With rVV10, we obtain for Bi2OSe2 (C2/m) a bulk modulus of 29 GPa.